Simulation summary

Q: What does LC-ωPBE-D3(BJ)/SMD//B3LYP-D4 give for OH⁻/N(CH3)4⁺ etching of the Si-H bond of SiH3-H in water (reactants plus 3 explicit H2O, preformed etchant complex conc. 1 M, associative mechanism) (remark: this method missed its lab check; the change with temperature is unreliable; rough, as its top isn't a saddle)?
A: The log10(k_Eyring/s⁻¹) per bond at 80 °C with 1 mol/L pre-associated etchant is 4.3.

Task: estimate the HSE06 result for Tc on Cd's site in zinc-blende CdTe (F-43m) (net spin 4 μB at charge +1 and 5 μB at charge 0) (remark: the spin is unsure; such barriers missed their lab check, and real ones can be far lower).
Answer: classical electron-capture energy barrier from the crossing of the configuration-coordinate curves, initial charge +1 0.64 eV